Calculations on a zirconium dopant on a niobium site (ZrNb) in rhombohedral LiNbO₃ (R3c) with DFT (r2SCAN) yield a distance from the Zr atom to its nearest neighbour, O (charge +1) of 1.98 Å and a displacement of the Zr atom from the lattice site (charge +1) of 0.13 Å.
With DFT (r2SCAN), we obtain for the strontium–tungsten complex (SrHf–WHf) in monoclinic HfO₂ (charge 0, atom: Sr with 7 O at 2.27 to 2.49 Å, part of the defect) a Bader charge of Sr (ground state) of 1.59 e.
Calculations on the reaction Rh(C2H4)2(acac)(g) + 47/6 O3(g) → Rh(s) + 9 CO2(g) + 15/2 H2O(g) (acac: acetylacetonate) with ωB97M-V with measured sublimation enthalpies (remark: this method missed its lab check) yield a reaction enthalpy at 298 K of -66.80 eV.
With hybrid DFT (HSE06), we obtain for the boron–oxygen complex (BSi–ON) in beta-Si₃N₄ (3-fold Si-coordinated N site, mean distance 1.73 Å, total magnetic moment 0 μB for q = 0 and 1 μB for q = -1) (remark: one charge is never the lowest (negative U); such values missed their lab check) a relaxation energy (charge 0, from the geometry of charge -1) of 1.44 eV, a Huang Rhys factor (charge 0, from the geometry of charge -1) of 18, an effective phonon energy (charge 0, along the 0/-1 configuration coordinate) of 74 meV, an effective phonon energy (charge -1, along the 0/-1 configuration coordinate) of 64 meV and an emission width at 0 K (hole capture at charge -1) of 0.87 eV.
Calculations on the band of the Si-O stretch of O bonded to Hf and Si (mixed with the Hf-O stretch of O bonded to Hf and Si; one mode per cell) at the reacting site after the step O-HfBr3* + H2O → O-HfBr2(OH)* + HBr (earlier: HfBr4 binds at O-H and loses Br as HBr) on α-cristobalite SiO₂(101) surface with 4.9 single silanol groups per nm² (cell area 1.6 nm²) with rev-vdW-DF2 (remark: such values missed their lab check in r2SCAN+rVV10; the product may have lower forms) yield a harmonic wavenumber of 1010 cm-1.
Calculations on a 3-atom Ag cluster on bare Ge(100), with buckled dimers (p(2×2)) (lowest form found, unreacted with the surface) with rev-vdW-DF2 (remark: the same calculation in r2SCAN+rVV10 missed its lab check; may include a change of the surface itself) yield a binding energy per atom against isolated adatoms (positive if bound) of 0.18 eV.
Calculations on an O atom (bonded to 1 Ga and 3 Zn; to 3 Zn without the defect; 1.97 Å from the defect) at interstitial H (charge -1; as a hydroxyl; nearest metals Zn at 2.4 Å, Zn at 2.5 Å, Zn at 2.6 Å, Zn at 2.6 Å and Ga at 3.2 Å) in gallium zinc oxide (amorphous, 1 Ga per 2 Zn) with HSE06 on r2SCAN geometries (remark: such values missed their lab check; a learned potential made the glass; metals trap two of the electrons, and in HSE06 such forms are almost never as stable as charge +1; includes a lasting rearrangement of the glass) yield a quadrupole coupling C_Q of ¹⁷O of -1.72 MHz.
With DFT (r2SCAN), we obtain for 4H-SiC (P63mc) with O on 1.56% of the Si sites (7.6×10²⁰ cm⁻³) (periodic array of neutral dopants, site beside 4 C (hexagonal), at the undoped r2SCAN lattice, second-lowest competing form, site symmetry 3m) (remark: not checked against measurements) an energy relative to the preferred form with site symmetry m of 0.48 eV, a mean nearest-neighbor distance of O of 2.000 Å, a shortest nearest-neighbor distance of O of 1.516 Å, a longest nearest-neighbor distance of O of 2.161 Å and a displacement of O from the lattice site of 0.33 Å.
Calculations on a Ga atom (bonded to 4 O; 3.90 Å from the defect) at interstitial H (charge -1; as a hydroxyl; nearest metals Ga at 2.4 Å, In at 2.6 Å, Ga at 2.8 Å, In at 3.0 Å and In at 3.1 Å) in indium gallium oxide (amorphous, 2 In per 1 Ga) with LAK on r2SCAN geometries (remark: such values missed their lab check; a learned potential made the glass; metals trap two of the electrons, and in HSE06 such forms are almost never as stable as charge +1) yield a quadrupole coupling C_Q of ⁷¹Ga of -15.0 MHz.
Calculations on the reaction AsH* → As* + H* (decomposition of an adsorbed fragment; the group's H moves to a surface Ge atom that is bonded to its site) bridging neighbouring atoms of two dimers in one row (Ge and Ge) on otherwise clean Si(001)-2×1, with its top layer of Ge (2.36 nm² cell) with transition-state theory on rev-vdW-DF2//r2SCAN+rVV10 (remark: r2SCAN+rVV10 missed its lab check on barriers) yield a log10 of the rate constant of crossing the barrier in s⁻¹ (400 °C) of 6.0, a log10 of the rate constant of crossing the barrier in s⁻¹ (600 °C) of 7.6, a log10 of the rate constant of crossing the barrier in s⁻¹ (800 °C) of 8.5 and a log10 of the rate constant of crossing the barrier in s⁻¹ (1000 °C) of 9.2.
With transition-state theory on r2SCAN+rVV10, we obtain for the reaction H* + H* → H2(g) (recombinative desorption) at two bonded surface atoms (Al-H and Sb-H) on otherwise clean AlSb(110) (1.61 nm² cell) (remark: this method missed its lab check on barriers) a log10 of the rate constant of crossing the barrier in s⁻¹ (400 °C) of 6.0, a log10 of the rate constant of crossing the barrier in s⁻¹ (550 °C) of 7.3 and a log10 of the rate constant of crossing the barrier in s⁻¹ (700 °C) of 8.2.
With optB88-vdW//rev-vdW-DF2, we obtain for the reaction Ni(CH2CHCH2)2* → Ni(CH2CHCH2)(CH2CHCH)* + H* on Si-terminated NiSi2(111) precovered with 5.2 CH3 per nm² (1.15 nm² cell) (remark: the same calculation in rev-vdW-DF2 missed its lab check on clean surfaces' barriers) an activation barrier from the adsorbed reactant of 1.52 eV, an energy of the transition state relative to the gas-phase reactant of -0.21 eV and an energy of the transition state less that on the clean surface, both relative to the gas of 1.40 eV.
Calculations on an O atom (neighbours Ga at 1.93 Å (which has 4 O), Zn at 1.97 Å (3 O), Zn at 1.99 Å (4 O), Zn at 2.05 Å (4 O); 2.57 Å from the defect) at an O vacancy holding one H (charge +1; as H on metal; the missing O was bonded to 2 In and 2 Zn; nearest metals Zn at 1.7 Å, In at 2.2 Å, In at 2.5 Å, Zn at 2.7 Å and Ga at 3.2 Å) in a-In–Ga–Zn–O with cation ratio In:Ga:Zn = 1:1:2 with DFT (r2SCAN) (remark: such values missed their lab check; a learned potential made the glass) yield a quadrupole coupling C_Q of ¹⁷O of 2.72 MHz and a field-gradient asymmetry η of 0.40.
With DFT (r2SCAN), we obtain for a cadmium dopant on a silicon site (CdSi) in TiSi₂ (Cmcm) (most favorable crystallographically distinct site, rich conditions limited only by the pure elements or spontaneous vacancies, no other intermetallics or compounds included) (remark: not checked against measurements) a solution energy (Ti-rich, Cd from bulk Cd) of 0.53 eV and a solution energy (Si-rich, Cd from bulk Cd) of 1.24 eV.
With PBEsol on rescaled r2SCAN geometries, we obtain for a free-standing 0.68 nm thick (112) film of NbAs (I41md) (6 atomic layers, unlike faces with the top one Nb-terminated, with 3.2 O atoms/nm² adsorbed in an ordered layer on the top face, 300 K, current along [1-10]) (remark: not checked against measurements; functionals differ widely on its moments) a ballistic conductance per width of 1.76 G₀/nm, a ballistic conductance per cross-sectional area of 0.202 ×10¹⁵ S/m², a ratio to the bulk's ballistic conductance per area of 3.29, a ratio to the bulk's conductivity (at the same constant relaxation time) of 0.921 and a ratio to the clean film's ballistic conductance (along the same crystal direction) of 0.494.
Calculations on InGaZnO₄ (R3m) containing 3.1×10²¹ cm⁻³ of Ti_Zn defects (25% of Zn sites) (periodically doped crystal, Ga and Zn segregated by layer, neutral dopants in a Cs configuration, cell held at the pristine r2SCAN size and shape, no spin-orbit interaction) with LAK on r2SCAN geometries (remark: not checked against measurements; another form is close in energy, and other methods may prefer it; one dopant per cell can't show mixed charge states) yield a number of free electrons per dopant of 1.
Calculations on randomly placed In atoms on Al sites in CuAl2 (I4/mcm) (24.8 per 100 lattice sites, or 37% of the Al sites) with DFT-PBEsol yield a shortest distance from In to the nearest In of 2.85 Å, a shortest distance from In to the nearest Cu of 2.60 Å, a shortest distance from In to the nearest Al of 2.78 Å, a shortest distance from Cu to the nearest Cu of 2.43 Å, a shortest distance from Cu to the nearest Al of 2.48 Å and a shortest distance from Al to the nearest Al of 2.68 Å.
With RPBE on rescaled r2SCAN geometries, we obtain for an iodine interstitial (Iᵢ) in IrSi (Pnma) (host Si forced off its site and replaced there by I, exposed to 1 bar HI + 1 bar H₂, compound formation suppressed) (remark: not checked against measurements; the lowest interstitial has a host atom off its site, which may take a high barrier to reach; the small cell strains the interstitial, raising its energy) a log10 of the solubility in I atoms per host atom (100 °C) of -86.2, a log10 of the solubility in I atoms per host atom (400 °C) of -50.1 and a log10 of the solubility in I atoms per host atom (800 °C) of -33.2.
With a mean-field microkinetic model on RPBE//rev-vdW-DF2 (worse than guessing on published processes), we obtain for Ir growth on Ir(100) by thermal ALD with sequential exposures to Ir(hexafluoroacetylacetonate)(CO)₂ and CH₃OH (doses: 10 Pa for 2 s then 100 Pa for 10 s, with 5 s purges, hfac: hexafluoroacetylacetonate) (remark: this model missed its lab check; the model has no sink for the precursor's carbon, so any that stays limits growth; no growth of Ir, with solid C favoured; that may be false, as this functional puts deposition too far uphill) a net Ir growth per cycle (100 °C) of 0.00 atoms/nm².
With hybrid DFT (HSE06), we obtain for the sulfur–vacancy complex (SN–VN) in GaN (charge +1, spin 1/2, about C1 symmetry, nucleus: S with 4 Ga at 2.26 to 2.34 Å, part of the defect, 3.61 Å from the atom with the most spin) (remark: the isotropic part lacks core polarization) a principal ³³S hyperfine value (smallest in size) of -0.69 MHz, a principal ³³S hyperfine value (middle in size) of -0.80 MHz and a principal ³³S hyperfine value (largest in size) of -1.65 MHz.
With r2SCAN on HSE06 geometries, we obtain for Sc on Si's site next to interstitial C in 4H-SiC (P63mc) (4H polytype, charge 0, spin 1/2, on the quasi-cubic site of Si, about Cs symmetry, nucleus: C with 4 Si at 1.86 to 1.91 Å, 3.49 Å from the atom with the most spin) a net spin on the atom (in its Voronoi cell) of 0.015 electrons.
Calculations on the selenium–selenium complex (SeSi–SeSi) in Si (charge +1, spin 1/2, about D3d symmetry, nucleus: Si with 4 Si at 2.35 to 2.36 Å, 3.86 Å from the atom with the most spin, mean of 6 alike) with PBEsol on HSE06 geometries (remark: probably depends on the cell's size; sensitive to the k-mesh; the isotropic part lacks core polarization) yield an isotropic ²⁹Si hyperfine coupling a of -13.5 MHz and an axial ²⁹Si hyperfine coupling b (A∥ = a + 2b) of -0.30 MHz.
With DD-RSH-CAM, we obtain for Pd on Sc's site in ScAl7N8 (Cm) (an ordered alloy) a zero phonon line (hole capture at charge -1) of 3.17 eV, a relaxation energy (hole capture at charge -1) of 0.57 eV, a mean phonon energy (hole capture at charge -1) of 81 meV, a lower bound on the Huang Rhys factor (hole capture at charge -1) of 7.0, a classical barrier to nonradiative capture (hole capture at charge -1) of 3.00 eV and an emission peak if radiative (hole capture at charge -1) of 2.60 eV.
With r2SCAN-D4//ωB97X-D3(BJ), we obtain for an intermediate in the gas-phase ligand-exchange reaction MoF₅ + Al(N(CH₃)₂)3 → Mo(N(CH₃)₂)F₄ + Al(N(CH₃)₂)2F (multiplicity 2, with the old bond retained and the new bond formed) (remark: not checked against measurements) an enthalpy at 298 K relative to the separated reactants of -214.9 kJ/mol.
With DFT-PBEsol, we obtain for polar orthorhombic (Pca21) HfO2 with Al on 6.25% of the cation sites, Gd on 6.25% of the cation sites and compensating vacancies on 3.12% of the O sites (stress-free, one quasi-random Hf28Al2Gd2O62 cell) (remark: the polar phase is strongly distorted) a mean static permittivity (at fixed strain) of 29.4, a static permittivity along the long axis a (at fixed strain) of 20.5, a static permittivity along b (at fixed strain) of 30.6 and a static permittivity along the polar axis c (at fixed strain) of 37.0.
With a mean-field microkinetic model on rev-vdW-DF2 (worse than guessing on published processes), we obtain for thermal ALD of CuAl on Al/Cu-terminated η2-CuAl(001) (axes b < c < a) from [CuI]3, then Al(C2H5)3 (doses: 10 Pa for 2 s then 100 Pa for 10 s, with 5 s purges) (remark: this model missed its lab check; growth may be false or begin too cold, as the functionals may put it too far downhill; growth from the precursor alone may be false; unlimited, CVD-like growth from an endless supply of gas, off the film's composition; growth may be false, as a reactant would probably just condense) a net Al growth per cycle (100 °C) of 0.00 atoms/nm² and a net Cu growth per cycle (100 °C) of 0.94 atoms/nm².
With HSE06 on r2SCAN geometries, we obtain for interstitial Ni in amorphous InGaZnO₄ (q = +3, mean over supercells) (remark: not checked against measurements; a learned potential made the glass; an electronic state is unsure; charge or spin leaves the guest in some cells) a barrier to migrate 10 Å from its lowest site of 2.87 eV.
Calculations on an O atom (bonded to 2 In and 1 Ga; 3.30 Å from the defect) at an O vacancy with one H 2.3 Å away (charge -1; as H on metal; the missing O was bonded to 2 In and 1 Zn; the metals nearest to the vacant site are In at 1.6 Å, In at 1.8 Å, Zn at 2.3 Å, Zn at 2.8 Å and Zn at 3.3 Å) in a-In–Ga–Zn–O with cation ratio In:Ga:Zn = 2:1:2 with LAK on r2SCAN geometries (remark: such values missed their lab check; a learned potential made the glass; metals trap two of the electrons, and in HSE06 such forms are almost never as stable as charge +1) yield a quadrupole coupling C_Q of ¹⁷O of 5.08 MHz.
With r2SCAN+rVV10, we obtain for a bilayer of GaSe-type GaInSe2 (Se-In-Ga-Se from the bottom) on SnSe2 sliding from AbC AccA to AbC BaaB stacking (site letters run upward, cations lowercase and anions uppercase, layers constrained to equal in-plane lattice constants) (remark: not checked against measurements) a lattice constant of 3.844 Å, a biaxial strain of the SnSe2 layer of 0.74 %, a biaxial strain of the GaSe-type GaInSe2 (Se-In-Ga-Se from the bottom) layer of -0.74 %, a magnitude of the electrostatic potential step across a lone GaSe-type GaInSe2 layer on this lattice of 0.282 V, a change in the electrostatic potential step (vacuum above minus below) of -46.0 mV and a switchable 2D polarization (half the magnitude of the change in the vertical dipole per area) of 0.204 pC/m.
Calculations on a bilayer of ZrSSe (Se-Zr-S from the bottom) on ZrSSe (S-Zr-Se from the bottom) in AbC CaB stacking (atomic planes listed from the bottom, A/B/C for anions and a/b/c for cations) with optB86b-vdW (remark: not checked against measurements; sensitive to the choice of valence shells) yield an energy relative to AbC AbC stacking of 91.13 meV per unit cell and an interlayer spacing between the facing atomic planes of 3.606 Å.
With DFT (r2SCAN), we obtain for a Ga atom (with a share of the trapped electrons; neighbours O at 1.89, 1.96, 1.97 and 2.17 Å; nearest metal Ga at 2.78 Å; 1.66 Å from the defect) at an O vacancy (charge 0; the missing O was bonded to 3 Ga; nearest metals Ga at 1.4 Å, Ga at 1.7 Å, Ga at 2.5 Å, Ga at 3.3 Å and Ga at 3.4 Å) in am-Ga₂O₃ (remark: a learned potential made the glass) a gain of s electrons in the atom's sphere (relative to the same atom without the defect) of 0.05.
With r2SCAN on HSE06 geometries, we obtain for Al on Si's site next to B on Si's site in HfSiO4 (I41/amd) (charge -1, spin 1/2, about Cs symmetry, nucleus: B with 4 O at 1.45 to 1.62 Å, part of the defect, 1.62 Å from the atom with the most spin) a quadrupole coupling eQVzz/h of ¹¹B of 1.52 MHz and a net spin on the atom (in its Voronoi cell) of -0.017 electrons.